Simulation summary

| compound | space group | method | result |
|---|---|---|---|
| Mo2Au | Fmmm | PBEsol+DMFT | calculated band-gap energy 0.00 eV |
| SrMg5 | P6/mmm | GGA-PBEsol | E_f 0.00 eV per atom |